Zn2SeS (space group #115)
functional: SevenNet-l3i5+D3(BJ) (machine-learned potential)
ΔE_mix vs. F-43m ZnS and F-43m ZnSe: 8.573 meV/atom

Zn4SeS3 (space group P-43m)
functional: revPBE
remark: doubtful: it includes the strain energy of another functional's geometry
ΔE_mix vs. F-43m ZnS and F-43m ZnSe: 8.068 meV/atom

Zn4Se3S (space group P-43m)
functional: RPBE
ΔE_mix vs. F-43m ZnS and F-43m ZnSe: 7.202 meV/atom